Simulation summary

Experiment gives GaSb (phase not stated) a band gap of 0.67 eV (near room temperature). r²SCAN gives gallium antimonide (P4/mmm, no. 123) a calculated band gap of 0.00 eV.